Calculated properties

Task: estimate the HSE06 ΔSCF on r2SCAN+rVV10 geometries result for a surface O atom (bonded to 4 La; 3.4 Å below the adsorbate-free surface's top heavy atom) beside the adsorbed product of the step O-H* + MoO2Cl2 → O-MoO2Cl* + HCl on hydroxylated hexagonal La2O3(0001) (10.0 OH/nm²) (coverage 0.83 × 10¹⁴ cm⁻²) (remark: its lab check passed, but had no case like this; one of several forms of this termination; the surface is metastable, as it has a lower form; the substrate's O line converged slowly; the product may have lower forms; a little less sure, as it converged slowly).
Answer: core-level O 1s binding-energy shift (relative to the substrate's own line) -0.60 eV

Q: What does r2SCAN+rVV10//rev-vdW-DF2 give for the step c-[CH2CH2CHCHCH](ad) → CpH(ad) + H(ad) on the (0001) facet of Ru (remark: not checked against measurements)?
A: The reaction energy (each species adsorbed separately) is -0.55 eV.

Q: What does binary-encounter-Bethe (BEB) theory on Hartree-Fock orbitals with an ωB97M-V threshold give for gaseous CrCl3 (name: chromium trichloride) (remark: not checked against measurements; its ionization threshold is unsure; Hartree-Fock's electronic state may differ from DFT's)?
A: The total electron-impact ionization cross section at 12 eV is 0.0868 Å², the total electron-impact ionization cross section at 15 eV is 1.04 Å², the total electron-impact ionization cross section at 20 eV is 3.97 Å², the total electron-impact ionization cross section at 30 eV is 7.78 Å², the total electron-impact ionization cross section at 50 eV is 11.0 Å² and the total electron-impact ionization cross section at 70 eV is 11.6 Å².

Q: What does RPBE//r2SCAN+rVV10 give for the reaction GeH3* → GeH2* + H* (decomposition of an adsorbed fragment; the group's H moves to a surface Ge atom that is bonded to its site, and its Ge atom bonds to a surface Ge atom that is bonded to its site) at neighbouring atoms of two dimers in one row (Ge-GeH3 and Ge-H) on clean Ge(001)-(2×1) apart from the reaction site (lateral cell area of 2.56 nm²) (remark: not checked against measurements; a state with two lone dangling bonds may have a lower, spin-polarized form)?
A: The reaction energy is 0.36 eV.